InBi [P4/nmm] was studied in HSE06 + SOC, where its intrinsic conductivity per unit relaxation time (σ/τ) at T = 300 K equals 64 ×10¹⁸ per Ω m s, its intrinsic conductivity per unit relaxation time (σ/τ) at T = 600 K equals 69 ×10¹⁸ per Ω m s and its intrinsic conductivity per unit relaxation time (σ/τ) at T = 900 K equals 77 ×10¹⁸ per Ω m s.
Bi3SbS6 [P21/m] was studied in r2SCAN + SOC (remark: The undoped crystal's own electrons and holes change the coefficient by 10 μV/K or more up to 10¹⁹ per cm³ at 900 K, and the second set's often at heavier doping and lower temperature too. Those values, of which some even have their sign reversed, hang on the gap, and on giving electrons and holes the same relaxation time. r2SCAN usually makes a gap too narrow. HSE06 gives these bands a gap of 1.19 eV), where its largest principal value of the undoped σ/τ tensor at 600 K equals 0.0025 ×10¹⁸ per Ω m s, its largest principal value of the undoped σ/τ tensor at 900 K equals 0.075 ×10¹⁸ per Ω m s, its intrinsic conductivity per relaxation time σ/τ at 600 K along the second most conductive axis equals 0.0013 ×10¹⁸ per Ω m s, its intrinsic conductivity per relaxation time σ/τ at 900 K along the second most conductive axis equals 0.035 ×10¹⁸ per Ω m s, its relaxation-time-normalized conductivity at 600 K (undoped, third-highest principal value) equals 0.00040 ×10¹⁸ per Ω m s and its relaxation-time-normalized conductivity at 900 K (undoped, third-highest principal value) equals 0.011 ×10¹⁸ per Ω m s.
Within r2SCAN + SOC, Ca4Te2SeS [P2/m] is found to have an intrinsic conductivity per unit relaxation time (σ/τ) at T = 900 K of 0.00039 ×10¹⁸ per Ω m s.
Within r2SCAN + SOC, AgCu2TaSe4 [P-42m] is found to have an intrinsic σ/τ along the a axis at 900 K of 0.00026 ×10¹⁸ per Ω m s and a c-axis electrical conductivity per relaxation time σ/τ of the undoped material at 900 K of 0.00031 ×10¹⁸ per Ω m s.